DFT results

Mg4CdTe5 (R3m) by TM → formation energy per atom -0.7 eV per atom
Na2RbCsS2 (P4mm) by PBEsol → polarization-averaged long-wavelength refractive index 1.961, refractive index difference n_e − n_o 0.007